Co₃Ir₃WNb in Amm2, Ir-site Ru (Ru_Ir) (site 1 of 2), 1 in 12 by SOGGA (remark: doubtful: it includes the strain energy of another functional's geometry) → substitutional energy 0.45 eV
AlGa₆P₆As in R3m, Ga-site Si (Si_Ga) (site 3 of 6), 1 in 18 by HSE06 (remark: doubtful: it includes the strain energy of another functional's geometry) → substitutional energy 1.91 eV
Fe₁₃Ge₃ in Pm3̄m, Ge-site Cu (Cu_Ge), 1 in 6 by r2SCAN → substitutional energy 0.57 eV
Cu₂ScSi in Cmcm, Si-site As (As_Si), 1 in 8 by MACE-MPA-0 (machine-learned potential) → substitutional energy -0.10 eV